Simulation summary

* orthorhombic CsNaZrSe3 (Cmcm): r2SCAN volume 29.8 Å³ per atom
* monoclinic ReN2 (P2_1/c): r2SCAN volume 8.9 Å³ per atom